Computed values

PET-OMat-S (machine-learned potential) run on BaPdLiGa (space group R3m, rhombohedral), at the lattice parameters of BaPdCuGa (remark: without LO-TO splitting) finished: top zone-centre optical mode = 381 cm-1